Simulation summary

Compound & System & Functional & Remark & Mean ICOHP of the intact back bonds to Ga before the modification (surface O bonded to 1 H of the added atoms) [eV] & Mean ICOHP of the intact back bonds to Ga after the modification (surface O bonded to 1 H of the added atoms) [eV] \\
\hline
hydroxylated β-Ga2O3(010), with 5.8 terminal OH and 5.8 bridging OH per nm², after adsorbing 5.8 HCl per nm² & 1.37 nm² cell & r2SCAN+rVV10 & a rebuilt layer, which a real surface needn't reach; from a provisional projection & -5.25 & -4.99 \\